Computed values

At the r²SCAN+rVV10 on rev-vdW-DF2 geometries level, an ordered monolayer of the thiol C11H25NS (R-SH → RS* + ½ H2, R = 11-aminoundecyl) on pristine (111) facet of Ni (remark: this kind of calculation missed its lab check) shows a packing density with the lowest energy per molecule (out of 3.85, 4.81 and 5.5) of 5.50 molecules/nm². According to optB88-vdW on rev-vdW-DF2 geometries, an ordered monolayer of the amine C18H39N (R-NH2 → RNH2*, R = octadecyl) on clean monoclinic ZrO2(001) (remark: this kind of calculation missed its lab check; at one density or more, includes a rearrangement of the surface) has a packing density with the lowest energy per molecule (out of 2.48 and 3.73) of 3.73 molecules/nm². According to BEEF-vdW on rev-vdW-DF2 geometries, an ordered monolayer of the phosphonic acid C11H26NO3P (R-PO(OH)2 → RPO3H* + H*, R = 11-aminoundecyl, H* on a surface anion) on TiO2(101) (anatase, clean surface) (remark: this kind of calculation missed its lab check; at one density or more, protons moved, so the layer isn't quite the equation's product) has a packing density with the lowest energy per molecule (out of 2.58, 3.45 and 5.17) of 2.58 molecules/nm². At the BEEF-vdW on rev-vdW-DF2 geometries level, an ordered monolayer of the thiol C8H18S (R-SH → RS* + ½ H2, R = octyl) on bare RuAl(110) (remark: this kind of calculation missed its lab check; r2SCAN+rVV10's magnetism here may be an artefact) shows a packing density with the lowest energy per molecule (out of 3.19, 3.99 and 5.32) of 3.99 molecules/nm². At the r²SCAN+rVV10 on rev-vdW-DF2 geometries level, an ordered monolayer of C6H6O (R-OH → RO* + H*, R = phenyl, H* on a surface anion) on bare GaN(10-10) (remark: this kind of calculation missed its lab check) shows a packing density with the lowest energy per molecule (out of 2.43, 3.04 and 4.06) of 3.04 molecules/nm². According to rev-vdW-DF2, an ordered monolayer of the alkene C8H3F5 (Si-H* + R-CH=CH2 → Si-CH2CH2R*, R = pentafluorophenyl) on Si(111), with one H on each top Si atom (remark: this kind of calculation missed its lab check) has a packing density with the lowest energy per molecule (out of 2.61, 3.13 and 3.91) of 3.91 molecules/nm².